DFT results

When the Na interstitial at a 1SSF(3,1) on (0001) in SiC in P6$_3$mc, #186 (4H crystal, Zhdanov numbers ordered toward the Si face, Q = +1, vs. the same defect at its minimum-energy bulk position on the energetically favored side of the polar fault) is calculated with PBEsol on rescaled r2SCAN geometries (VASP) (remark: not checked against measurements; uncertain by about 0.005 eV from the potential step across the fault), the relative defect energy ΔE at a site neighbouring 4 C, 2.2 Å from the fault mid-plane on the anion-face side is 1.339 eV and the site energy at 5.0 Å from the fault center toward the cation face, next to 3 C and 3 Si is 0.007 eV.
We ran HSE06 on r2SCAN geometries (VASP) on Ni interstitial at the (111) CTB in Ge in Fd-3m, #227 (0 charge state, referenced to its preferred site in the bulk) (remark: not checked against measurements) and found that its site energy at 0.0 Å from the fault center with 6 Ge neighbors is -0.118 eV.
When Tl_Si at the (0001) I3 (T2) stacking fault in Si in P6$_3$/mmc, #194 (net charge -1, measured from its energy on the bulk site) is calculated with r2SCAN (VASP) (remark: not checked against measurements), the relative energy of the site with local hexagonal stacking at a distance of 1.2 Å from the middle of the fault is 0.016 eV, the segregation energy in a cubic-stacked layer 2.0 Å from the fault centre is 0.079 eV, the segregation energy in a cubic-stacked layer 4.3 Å from the fault centre is 0.081 eV, the relative energy of the site with local hexagonal stacking at a distance of 5.1 Å from the middle of the fault is 0.029 eV and the relative energy of the site with local hexagonal stacking at a distance of 13.8 Å from the middle of the fault is -0.001 eV.